| crystal | space group | case | method | result | observed |
|---|---|---|---|---|---|
| magnesia | P4₂/mnm | - | r2SCAN+D3(BJ) | ω_max(Γ) of the simulation cell 631.1 cm^-1 | - |
| Sc2HfN2 | Immm | - | PET-OMat-S (machine-learned potential) | ω_max(Γ) of the simulation cell 517.6 cm^-1 | - |
| vanadium(II) bromide | P3̄m1 | - | r2SCAN+D3(BJ) | ω_max(Γ) of the simulation cell 256.1 cm^-1; maximum local spin moment 2.719 μ_B | - |
| NaMnSb | P4/nmm | -1.5% uniaxial strain along [100] | HSE | ω_max(Γ) of the simulation cell 205.3 cm^-1; maximum local spin moment 4.586 μ_B; strain energy 0.945 meV atom⁻¹; uniaxial stress σ (positive in tension) -0.797 GPa | unstrained NaMnSb (PbFCl type, P4/nmm): ordered moment 4.08 μB (for Mn, extrapolated to 0 K) |
| GaBN₂ | P4̄m2 | - | B3LYP | ω_max(Γ) of the simulation cell 944.3 cm^-1 | - |
| BaIn₂Te₂Se₂ | C2 | - | HSE | ω_max(Γ) of the simulation cell 223.2 cm^-1; mixing enthalpy with respect to I422 BaIn₂Te₄ and I422 BaIn₂Se₄ 12.65 meV atom⁻¹ | - |
| CaAlGa₃O₇ | P1 | - | GGA-PBEsol | ω_max(Γ) of the simulation cell 852.7 cm^-1; mixing enthalpy with respect to C2/c CaGa₄O₇ and C2/c CaAl₄O₇ 2.580 meV atom⁻¹ | - |
| KLu₂F₇ | Cmmm | - | r²SCAN | ω_max(Γ) of the simulation cell 535.6 cm^-1 | - |